## Zr2InN (R-3m), (11-20) face, 6.5 Å film
HSE06 results
calculated band gap: 0.00 eV